r²SCAN gives CaAuBi [F-43m] a plasma energy ħω_p of 1.7 eV, a root-mean-square Fermi velocity of 0.56 ×10⁶ m/s, an Allen–Dynes logarithmically averaged phonon energy of 9.5 meV, an Allen–Dynes root-mean-square phonon frequency ω_2 of 12 meV, a λ⟨ω²⟩ of 14 meV² and a phonon energy ħω where cumulative λ(ω) reaches λ/2 of 11 meV. HSE06+SOC gives holes in Ba2Sb2O2Se3 [C2/m] a maximum power factor divided by relaxation time at 300 K of 9.9 ×10¹⁰ W/(m K² s), a maximum power factor divided by relaxation time at 600 K of 30 ×10¹⁰ W/(m K² s) and a maximum power factor divided by relaxation time at 900 K of 49 ×10¹⁰ W/(m K² s). HSE gives HfFeRhAl [F-43m] an electronic dielectric constant of 28.1, an index of refraction of 5.30, a birefringence of 0.000, a reflectance in the transparent region below the gap of 0.466 and an electronic polarisability of 12.4 Å³ per formula unit. r²SCAN gives GaO [Imm2] (remark: signs depend on the cell's orientation) an electro-optic tensor element r33 of 0.97 pm/V, an electro-optic tensor element r51 of 0.91 pm/V, an electro-optic tensor element r13 of 0.79 pm/V, an electro-optic tensor element r23 of 0.68 pm/V and an electro-optic tensor element r42 of -0.15 pm/V.